Calculated properties

HgZn3Mg4F8 (space group R-3m)
functional: r2SCAN+SOC
remark: doubtful: it includes the strain energy of another functional's geometry
mixing energy relative to MgHgF2 and MgZnF2 in the R-3m structure: -3.851 meV/atom

HgZnMg2F4 (space group P2/m)
functional: r2SCAN+SOC
remark: doubtful: it includes the strain energy of another functional's geometry
mixing energy relative to MgHgF2 and MgZnF2 in the R-3m structure: -4.021 meV/atom